We ran DD-RSH-CAM with spin-orbit coupling on orthorhombic-I HfO2 in Pbca and found that its calculated band gap is 7.00 eV. As measured, HfO2 (phase not stated) has a band gap of 5.6 eV (approximate, gate dielectric). We ran HSE06 hybrid DFT on HgMg2Se3 in Cmc21, No. 36 and found that its calculated band gap is 2.34 eV.